PBEsol gives β-molybdenum disilicide (P6₂22) (remark: doubtful: the gap is so narrow that the bands may be crossed or inverted) a calculated minimum direct band gap of 0.534 eV.

MS-B86bl gives Ba5ZnCd5 (Amm2) a DOS within ~0.4 eV of EF of 0.879 states/eV per atom.

HISS gives YZrTiNi9 (R3m) a calculated bandgap energy of 0.00 eV.

MACE-MPA-0 (machine-learned potential) gives Cu3Ir4 (I4/mmm) a volume per atom of 13.5 Å3/atom.